First-principles data

DLPNO-CCSD(T)/CBS//B3LYP-D4 plus ωB97M-V/SMD solvation predicts that the aqueous reaction Si(OH)3(N(CH3)2) + H3PO4 → CH3(NHCH3) + Si(OH)3(OP(O)(OH)2) (purely implicit solvation in pure water, undissociated molecules at 1 M) (remark: checked against only a few measurements) has a ΔG at 25 °C of -56.7 kJ mol⁻¹.
DD-RSH-CAM gives Mn on Ge's site in GeSi3 [P-4m2] (an ordered alloy) (remark: this method missed its lab check on levels) an emission FWHM at 300 K for hole capture in charge state -1 of 0.17 eV.
B2GP-PLYP-D3(BJ)//ωB97X-D3(BJ) gives the dissociative attachment process e + As2H4 → AsH2 + AsH2⁻ in the gas phase (parent molecule: diarsane) (remark: not checked against measurements) an Eth (thermochemical, 0 K) of 0.89 eV.
HSE06 on r2SCAN geometries predicts that an In atom (neighbours O at 2.03, 2.13, 2.22, 2.23, 2.28 and 2.31 Å; nearest metal Zn at 3.14 Å; 4.95 Å from the defect) at an O vacancy holding one H (charge 0; as H on metal; the missing O was bonded to 3 In and 1 Zn; nearest metals Zn at 1.9 Å, In at 2.2 Å, In at 2.8 Å, In at 3.4 Å and Zn at 3.8 Å) in a-InGaZnO (In:Ga:Zn = 1:1:2) (remark: not checked against measurements; a learned potential made the glass; this method's Ga and In couplings were 30 to 70% too small in two measured radicals; the isotropic part lacks core polarization; this form is never the stable one in HSE06) has a Fermi contact term for ¹¹⁵In of 38.6 MHz, a principal value of A(¹¹⁵In) with the smallest magnitude of 36.8 MHz, a ¹¹⁵In hyperfine coupling tensor principal component (intermediate in magnitude) of 37.1 MHz and an A_max(¹¹⁵In) (hyperfine principal value of largest magnitude) of 41.9 MHz.
ωB97M-V/SMD//B3LYP-D4 predicts that the process HF + SiH(SiH3)3 → SiF(SiH3)3 + H2 in the aqueous phase (purely implicit solvation in pure water, undissociated molecules at 1 M) (remark: checked against only a few measurements; the continuum hydrates HF too weakly) has a ΔG at 25 °C of -65.8 kJ mol⁻¹ and an electronic energy change of the reaction of -60.6 kJ mol⁻¹.
LC-ωPBE-D3(BJ)/SMD//B3LYP-D4 gives the Ge–H bond-breaking reaction of GeF3-H with HF in water (3 extra explicit H2O, [etchant] = 1 M, associative alternative to the lowest pathway found) (remark: this method missed its lab check; rough, as a constrained structure stands in for a saddle; ωB97M-V's barriers for Ge and SiGe are far above those from measured etch rates) a free energy of activation ΔG_act (25 °C, max. rise from reactants or any prior minimum) of 93.4 kJ mol⁻¹.
ωB97X-D3(BJ) gives gaseous SbH2(OEt)⁻ (doublet, anion of: ethoxodihydridoantimony) a ZPE of 2.187 eV.
transition-state theory on optB88-vdW//r2SCAN+rVV10 gives H2 adsorbed on TiN(111), with a full layer of O in the places of the next N, and H on one O in three, carrying the product of O-H* + RuO4 → O* and (RuO4·H)* (0.93 nm² periodic slab model) (remark: not checked against measurements; a structure isn't fully relaxed; includes a rearrangement of the surface; the adsorbed molecule has a nearly broken bond; the reference surface relaxed to a lower form) an Arrhenius parameter Ea of molecular desorption at 250 °C of 0.85 eV, a log10 k_des (k_des in s⁻¹) for desorption of the intact molecule at 150 °C of 5.6, a log10 k_des (k_des in s⁻¹) for desorption of the intact molecule at 250 °C of 7.5, a log10 k_des (k_des in s⁻¹) for desorption of the intact molecule at 350 °C of 8.8 and a log10 k_des (k_des in s⁻¹) for desorption of the intact molecule at 450 °C of 9.8.
PBE0-D3(BJ) gives the gas-phase reaction Te(OMe)2 + NH3 → Te(NH2)(OMe) + MeOH (remark: not checked against measurements; the barrier from the reactants' complex may be much higher) an enthalpy of activation, ΔH‡, at T = 298 K for a single step, with separated reactants as the zero of enthalpy of 59.5 kJ mol⁻¹ and a S(TS) − ΣS(separated reactants) at 298 K and 1 bar, one step of -159 J/(mol K).
optB88-vdW//rev-vdW-DF2 predicts that SiHCl adspecies on the Si termination of tetragonal MoSi2(112) (remark: the same calculation in rev-vdW-DF2 missed its lab check) has a formation energy relative to SiH4(g), HCl(g) and H2(g) of -1.46 eV.
HSE06 on r2SCAN geometries predicts that an In atom (bonded to 5 O; 3.61 Å from the defect) at an O vacancy holding one H (charge -1; as H on metal; the missing O was bonded to 2 Ga and 2 Zn; nearest metals Zn at 1.3 Å, Zn at 1.6 Å, Ga at 2.3 Å, In at 2.8 Å and Ga at 3.2 Å) in a-InGaZnO4 (cooling rate 3 K/ps) (remark: such values missed their lab check, which had only other elements; a learned potential made the glass; it may ionize in a larger cell; metals trap two of the electrons, and in HSE06 such forms are almost never as stable as charge +1) has a ¹¹⁵In quadrupole coupling C_Q (eQV_zz/h) of 230 MHz.
HSE06 on r2SCAN geometries predicts that a Ga atom (bonded to 5 O at 1.85 to 2.15 Å) in a-InGaZnO (In:Ga:Zn = 2:3:1) (melt-quench model no. 2, without defects) (remark: such values missed their lab check; a learned potential made the glass) has a NQCC C_Q for Ga-71 of -20.8 MHz.
HSE06 gives N at an interstitial site (N_i) in 2H-MoSe2 [P63/mmc, #194] (remark: a lower state may be missing; this method missed its lab check) a charge-state transition level (0/1-) referenced to the VBM of 0.69 eV and a charge-state transition level (0/1-) under the CBM of 0.72 eV.
r2SCAN+rVV10 gives a top Cu atom (originally bonded to 4 Cl) carrying 1 acac (the surface has 1 Cl fewer) on CuCl2 (001) (in-plane supercell area: 1.67 nm2) (remark: a lower magnetic state may exist) a Bader charge q of the copper atom of 1.12 e, a sum of the Bader charges of the ligands of -0.49 e, a Δz(Cu), outward positive of 1.74 angstrom, a shortest bond length between the Cu atom and the surface of 2.26 angstrom and a remaining back-bond count of the Cu atom to the surface of 2.
ωB97M-V//ωB97X-D3(BJ) gives gaseous SI2 (name: sulfur diiodide) an adiabatic IE of 8.75 eV.
transition-state theory on HSE06-D3(BJ)//r2SCAN+rVV10 predicts that MoO2Cl2 adsorbed on a full inhibitor layer of (dimethylamino)trimethylsilane (bound by SiMe3(NMe2) + H* → SiC3H9* + C2H7N; 3.9 per nm²) on a-Ta2O5 (4.7 OH/nm²) (1.27 nm² periodic slab model) (remark: not checked against measurements; one patch of a glass that a learned potential made; the slab has a lower form; with estimated vibrations) has a log10 k_des (k_des in s⁻¹) for desorption of the intact molecule at 250 °C of 12.5.